Calculated properties

PBEsol gives Ti2Rh2ZnCu in C2/m, monoclinic a reflectance at 589 nm of 51.23 %, a k at 589 nm of 2.912, an optical constant n at 193 nm of 0.913 and a k at 193 nm of 2.019.
OFR2 predicts that alpha-chromium ((001)-plane biaxial strain: -1%) has a reflectance at 589 nm of 63.90 %, an optical constant n at 589 nm of 4.950, a k at 589 nm of 4.410, an optical constant n at 193 nm of 0.568 and a k at 193 nm of 2.389. In experiments on unstrained Cr (Im-3m), the refractive index is 3.1348 (at 633 nm).
r2SCAN predicts that Ta4AlGa in Cmmm has a reflectance at 589 nm of 52.45 %, an optical constant n at 589 nm of 3.610, an optical constant n at 193 nm of 1.642 and a k at 193 nm of 2.471.
PBEsol gives AuAlSnSe4 in C2, monoclinic (C2 site ordering) a reflectance at 589 nm of 32.80 %, an optical constant n at 589 nm of 3.489, a k at 589 nm of 0.786, an optical constant n at 193 nm of 1.898, a k at 193 nm of 2.013 and a strong optical absorption onset E_onset at 10 μm⁻¹ of 1.047 eV.
HSE06+BSE predicts that CaSnO3 in R-3 (+0.75% shear strain between [1-100] and [11-20]) has a reflectance at 589 nm of 11.44 % and an optical constant n at 589 nm of 2.022.
HSE06 predicts that SrO2 in Pnma (+0.8% biaxial strain in the (001) plane) has a reflectance at 589 nm of 6.311 %, an optical constant n at 589 nm of 1.671, a k at 589 nm of 0.000, an optical constant n at 193 nm of 1.855 and a k at 193 nm of 0.154.
v2-sregTM predicts that Mo5V3 in Cmmm has a reflectance at 589 nm of 61.16 %, an optical constant n at 589 nm of 3.734, a k at 589 nm of 4.006, an optical constant n at 193 nm of 0.694 and a k at 193 nm of 2.853.
r2SCAN predicts that NiBeZn2S4 in I-42m has a reflectance at 589 nm of 17.02 %, an optical constant n at 589 nm of 2.357, a k at 589 nm of 0.302, an optical constant n at 193 nm of 3.010 and a k at 193 nm of 1.382.
r2SCAN gives TaFeGa5 in P4/mmm (-2.25% biaxial strain in the (001) plane, other dimensions held) a reflectance at 589 nm of 47.88 %, an optical constant n at 589 nm of 3.314, a k at 589 nm of 2.612, an optical constant n at 193 nm of 2.026 and a k at 193 nm of 3.254.
rMS-RPBEl predicts that HfTiP in P-62m (+0.5% uniaxial strain along [11-20]) has a reflectance at 589 nm of 62.31 %, an optical constant n at 589 nm of 2.919, a k at 589 nm of 3.952, an optical constant n at 193 nm of 2.205 and a k at 193 nm of 2.284.
PBEsol predicts that CdRhCl6 in R-3 has a reflectance at 589 nm of 24.89 %, an optical constant n at 589 nm of 2.806, a k at 589 nm of 0.676, an optical constant n at 193 nm of 1.231 and a k at 193 nm of 0.357.
PBEsol gives ordered CsZnSb0.5P0.5 in P-6m2, hexagonal (cell parameters taken from Cs2Zn2AsP) a reflectance at 589 nm of 31.60 %, an optical constant n at 589 nm of 3.270, a k at 589 nm of 0.944, an optical constant n at 193 nm of 1.281 and a k at 193 nm of 1.738.
r2SCAN+rVV10 predicts that Mn2FePtPd2 in P4mm, tetragonal (remark: not the ground state) has a reflectance at 589 nm of 54.70 %, an optical constant n at 589 nm of 2.296, a k at 589 nm of 3.068, an optical constant n at 193 nm of 1.090 and a k at 193 nm of 1.885.
MS-B86bl predicts that WNi7 in P-6m2 has a reflectance at 589 nm of 64.24 %, an optical constant n at 589 nm of 3.970, a k at 589 nm of 4.439, an optical constant n at 193 nm of 1.191 and a k at 193 nm of 1.762.
rev-vdW-DF2 predicts that ordered SnW0.5Mo0.5S4 in P3m1, trigonal has a reflectance at 589 nm of 42.04 %, an optical constant n at 589 nm of 4.223, a k at 589 nm of 1.366, an optical constant n at 193 nm of 2.034 and a k at 193 nm of 2.583.
r2SCAN predicts that SnNi2AuIn2 in Cmmm has a reflectance at 589 nm of 50.56 %, an optical constant n at 589 nm of 2.703, a k at 589 nm of 2.856, an optical constant n at 193 nm of 1.084 and a k at 193 nm of 1.981.
PBEsol gives W3Pb in Pm-3n, cubic (ε_biax = +1.5% in the (111) plane, all other strains zero) a reflectance at 589 nm of 57.07 %, an optical constant n at 589 nm of 4.694, a k at 589 nm of 3.363, an optical constant n at 193 nm of 2.158 and a k at 193 nm of 2.676.
r2SCAN predicts that Pb3Sn3S2Te4 in P4mm has a reflectance at 589 nm of 56.14 %, an optical constant n at 589 nm of 4.676, a k at 589 nm of 3.230, an optical constant n at 193 nm of 1.143 and a k at 193 nm of 1.587.
r2SCAN+rVV10 predicts that CaTiSe3 in Pm-3m, cubic has a reflectance at 589 nm of 62.77 %, an optical constant n at 589 nm of 2.037, a k at 589 nm of 3.559, an optical constant n at 193 nm of 1.654 and a k at 193 nm of 1.139.
PBEsol gives Sn4PbHgSe6 in C2/m, monoclinic a reflectance at 589 nm of 61.94 %, an optical constant n at 589 nm of 4.733, a k at 589 nm of 4.108, an optical constant n at 193 nm of 1.147 and a k at 193 nm of 1.510.
v2-sregTM gives TiAl2 in Cmmm (+2.25% shear strain between [001] and [010]) a reflectance at 589 nm of 56.14 %, an optical constant n at 589 nm of 3.133, a k at 589 nm of 3.390, an optical constant n at 193 nm of 1.188 and a k at 193 nm of 3.159.
MN12-SX gives 2H-tungsten ditelluride (+0.75% [11-20] uniaxial strain) a reflectance at 589 nm of 40.96 %, an optical constant n at 589 nm of 4.362, a k at 589 nm of 0.895, an optical constant n at 193 nm of 1.488 and a k at 193 nm of 2.446.
r2SCAN predicts that GaAl2B2Sb5 in R3m has a reflectance at 589 nm of 38.56 %, an optical constant n at 589 nm of 4.163, a k at 589 nm of 0.669, an optical constant n at 193 nm of 1.012 and a k at 193 nm of 2.565.
r2SCAN predicts that Pt3Ni3VSi2 in I-4m2, tetragonal (under 6 GPa pressure) has a reflectance at 589 nm of 66.84 %, an optical constant n at 589 nm of 2.942, a k at 589 nm of 4.466, an optical constant n at 193 nm of 1.344 and a k at 193 nm of 2.028.